Calculated properties

compound; system; method; remark; result
bare tungsten(110); "dichlorobis(cyclopentadienyl)hafnium adsorbed on a full inhibitor layer of butanethiol (bound by BuSH → C4H9S* + ½ H2; 6.1 per nm²), less one molecule per cell,, in-plane cell area 1.48 nm²"; transition-state theory on optB88-vdW//r2SCAN+rVV10; "not checked against measurements; the reference layer relaxed to a lower form; with estimated vibrations"; "k_B T² d ln k_des/dT for molecular desorption at 250 °C 0.72 eV; log10 of the rate coefficient for molecular desorption in s⁻¹ at 150 °C 9.0; log10 of the rate coefficient for molecular desorption in s⁻¹ at 250 °C 10.7; log10 of the rate coefficient for molecular desorption in s⁻¹ at 350 °C 11.8"
bare (100) face of TiN; "reaction Ru(tmm)(CO)3 → Ru(tmm)(CO)2* + CO* (Ru(tmm)(CO)3 = tricarbonyl(trimethylenemethane)ruthenium) at a full inhibitor layer of pentanenitrile (bound by BuCN → C5H8N* + ½ H2; 2.8 per nm²), in-plane cell area 1.78 nm²"; rev-vdW-DF2//r2SCAN+rVV10; "not checked against measurements; from a constrained structure, not a true saddle"; "apparent barrier (transition state vs. separated reactants) 0.78 eV; shift of the transition-state energy by the inhibitor, inhibited less uninhibited surface, each at its best site 1.08 eV"
amorphous HfO2 film surface with an areal OH density of 6.7/nm²; "reaction O-H* + InMe3 → O-InMe2* + CH4 (InMe3 = trimethylindium) at a full inhibitor layer of butanethiol (bound by BuSH + OH* → C4H9S* + H2O; 3.3 per nm²), in-plane cell area 1.19 nm²"; ωB97M-V//r2SCAN+rVV10; "not checked against measurements; one patch of a glass that a learned potential made"; "apparent barrier (transition state vs. separated reactants) -0.08 eV; E_a from the adsorbed state 0.87 eV; shift of the transition-state energy by the inhibitor, inhibited less uninhibited surface, each at its best site 0.51 eV; reaction energy from the separated reactants to the adsorbed products -2.21 eV; ΔE_rxn (separated reactants → separated products) -2.05 eV"
1 ML H(fcc)/Ru(0001); tetrakis(dimethylamido)hafnium adsorbed, 10 Pa gas pressure, 1.01 nm² cell; transition-state theory on optB88-vdW//r2SCAN+rVV10; "not checked against measurements; another reaction may be faster"; log₁₀ of the equilibrium fractional surface coverage of the undissociated molecule at 250 °C, reactions excluded -5.6
amorphous SiO2 film surface with an areal OH density of 4.1/nm²; reaction AlHMe2 → AlC2H6* + H* (AlHMe2 = hydridodimethylaluminium), 10 Pa gas pressure, 1.45 nm² cell; transition-state theory on HSE06-D3(BJ)//r2SCAN+rVV10; "r2SCAN+rVV10 missed its lab check on sticking probabilities; one patch of a glass that a learned potential made; the slab has a lower form; with estimated vibrations"; log10 of the surface reaction rate constant relative to the adsorbed state, k in s⁻¹, T = 250 °C 1.6